The band of the Si-N stretch of NH2 bonded to Si (mixed with the motion of the slab's own bonds; 7 modes per cell) at the reacting site before the step N-H* + MoF6 → N-MoF5* + HF on (0001) face of beta-Si3N4 carrying 6.0 NH2 sites and 6.0 NH sites per nm² (1.5 nm² cell) was studied in r2SCAN+rVV10 (remark: such values missed their lab check in r2SCAN+rVV10; other bonds also changed, which the equation doesn't show), where its harmonic frequency ω of the band's lowest-frequency mode equals 824 cm-1, its upper end of the band's harmonic frequency range equals 851 cm-1, its harmonic infrared absorption frequency for surface-normal polarisation equals 851 cm-1 and its ν̃_harm for in-plane polarised light equals 831 cm-1.
Within r2SCAN+rVV10, the band of the Si-O stretch of OH bonded to Si (mixed with the Si-O stretch of O bonded to Hf and Si; 2 modes per cell) at the reacting site after the step O-H* + O-Hf(C5H5)(NMe2)2* → (O)2Hf(C5H5)(NMe2)* + HNMe2 (earlier: HfCp(NMe2)3 binds at O-H and loses NMe2 as HNMe2) on amorphous SiO2 with 4.1 OH per nm² (1.5 nm² cell) (remark: such values missed their lab check in r2SCAN+rVV10; one small patch, and a learned potential made the glass; the product may have lower forms) is found to have a harmonic frequency ω of the band's lowest-frequency mode of 965 cm-1 and an upper end of the band's harmonic frequency range of 987 cm-1.
Within r2SCAN+rVV10, the band of the bend of CH bonded to two C and Co (mixed with the C-C stretch of CH bonded to two C and Co; the 3rd highest in wavenumber of 6 such; 2 modes per cell) at the reacting site after the step CoCp(CO)2 → Co(C5H5)(CO)* + CO* on Ir(111) with no preadsorbed species (1.0 nm² cell) (remark: such values missed their lab check in r2SCAN+rVV10; the product may have lower forms) is found to have a harmonic frequency ω of the band's lowest-frequency mode of 1064 cm-1 and an upper end of the band's harmonic frequency range of 1072 cm-1.
The band of the rock of CH3 bonded to C (mixed with the C-C stretch of CH3 bonded to C; the 3rd highest in wavenumber of 5 such; 4 modes per cell) at the reacting site after the step SiH3(NiPr2) → SiH3* + NiPr2* on Ru(0001) with no preadsorbed species (1.0 nm² cell) was studied in r2SCAN+rVV10 (remark: such values missed their lab check in r2SCAN+rVV10; the product may have lower forms), where its harmonic frequency ω of the band's lowest-frequency mode equals 896 cm-1 and its upper end of the band's harmonic frequency range equals 943 cm-1.
The band of the antisymmetric deformation of CH3 bonded to C (mixed with the antisymmetric deformation of CH3 bonded to O; 4 modes per cell) at the reacting site after the step Si-H* + Hf(MeCp)2Me(OMe) → Si-Hf(MeCp)2(OMe)* + CH4 on Si(100)-(2×1), with one H on each dimer atom (1.2 nm² cell) was studied in r2SCAN+rVV10 (remark: the product may have lower forms), where its harmonic frequency ω of the band's lowest-frequency mode equals 1471 cm-1 and its upper end of the band's harmonic frequency range equals 1492 cm-1.
Within r2SCAN+rVV10, the band of the rock of CH3 bonded to C (mixed with the O-C stretch of CH2 bonded to C and O; C-C stretch of CH3 bonded to C; the 2nd highest in wavenumber of 3 such; 3 modes per cell) at the reacting site after the step O-H* + Si(OEt)4 → O-Si(OEt)3* + EtOH on amorphous InGaZnO4 slab bearing 6.9 OH per square nanometer of surface (1.2 nm² cell) (remark: such values missed their lab check in r2SCAN+rVV10; one small patch, and a learned potential made the glass; the product may have lower forms) is found to have a harmonic frequency ω of the band's lowest-frequency mode of 1115 cm-1 and an upper end of the band's harmonic frequency range of 1125 cm-1.
The band of the C-H stretch of CH3 bonded to N (the higher in wavenumber of 2 such; 2 modes per cell) at the reacting site after the step SiMe3(NMe2) → SiMe3* + NMe2* on Rh(111) with no preadsorbed species (1.0 nm² cell) was studied in r2SCAN+rVV10 (remark: such values missed their lab check in r2SCAN+rVV10; the product may have lower forms), where its harmonic frequency ω of the band's lowest-frequency mode equals 2987 cm-1 and its upper end of the band's harmonic frequency range equals 2992 cm-1.
The band of the umbrella of CH3 bonded to N (2 modes per cell) at the reacting site before the step NMe2* + H* → HNMe2 (earlier: HNMe2 dissociates at a bond to H) on Mo(110) with no preadsorbed species (1.1 nm² cell) was studied in r2SCAN+rVV10 (remark: such values missed their lab check in r2SCAN+rVV10), where its harmonic frequency ω of the band's lowest-frequency mode equals 1417 cm-1 and its upper end of the band's harmonic frequency range equals 1448 cm-1.
Within r2SCAN+rVV10, the band of the Ge-S stretch of SH bonded to Ge (2 modes per cell) at the reacting site before the step S-H* + HfCl4 → S-HfCl3* + HCl on Ge(100)-(2×1) with 0.5 ML SH and 0.5 ML H (one of each on every dimer, SH all on one side of the row) (1.3 nm² cell) is found to have a harmonic frequency ω of the band's lowest-frequency mode of 358 cm-1, an upper end of the band's harmonic frequency range of 379 cm-1, a harmonic infrared absorption frequency for surface-normal polarisation of 372 cm-1 and a ν̃_harm for in-plane polarised light of 378 cm-1.
Within r2SCAN+rVV10, the band of the antisymmetric deformation of CH3 bonded to N (mixed with the umbrella of CH3 bonded to N; 12 modes per cell) at the reacting site after the step Si-H* + Hf(NMe2)4 → Si-Hf(NMe2)3* + HNMe2 on hydrogen-terminated Si-face 4H-SiC(0001) surface (one H on each surface Si) (1.0 nm² cell) (remark: the product may have lower forms) is found to have a harmonic frequency ω of the band's lowest-frequency mode of 1455 cm-1, an upper end of the band's harmonic frequency range of 1508 cm-1, a harmonic infrared absorption frequency for surface-normal polarisation of 1469 cm-1 and a ν̃_harm for in-plane polarised light of 1478 cm-1.
Within r2SCAN+rVV10, the band of the bend of OH bonded to two Al (the 2nd highest in wavenumber of 3 such; 3 modes per cell) at the reacting site after the step Ru(chd)(CO)3 → Ru(chd)(CO)2* + CO (chd = 1,3-cyclohexadiene) on (0001)-oriented α-Al2O3 with a hydroxylated surface (15.3 bridging OH sites/nm²) (1.4 nm² cell) (remark: such values missed their lab check in r2SCAN+rVV10; the product may have lower forms; less sure, as it couples to atoms that were held) is found to have a harmonic frequency ω of the band's lowest-frequency mode of 801 cm-1 and an upper end of the band's harmonic frequency range of 823 cm-1.
The band of the antisymmetric N-C stretch of CH3 bonded to N (3 modes per cell) at the reacting site after the step O-H* + Hf(NMe2)4 → O-Hf(NMe2)3* + HNMe2 on AlN(10-10) with 1 ML OH atop surface Al and 1 ML H atop surface N (one per site) (0.9 nm² cell) was studied in r2SCAN+rVV10 (remark: noisy force constants; the product may have lower forms), where its harmonic frequency ω of the band's lowest-frequency mode equals 1161 cm-1 and its upper end of the band's harmonic frequency range equals 1176 cm-1.